Calculated properties

Q: What does optB88-vdW//rev-vdW-DF2 give for the reaction H2O2* → OOH* + H* on Mo(110) precovered with 2.3 (Cp) per nm² (1.75 nm² cell) (remark: the same calculation in rev-vdW-DF2 missed its lab check on clean surfaces' barriers; only an estimate, as no saddle converged; a reactant or product has no intact minimum)?
A: The apparent activation energy relative to the gas-phase reactant is -1.55 eV.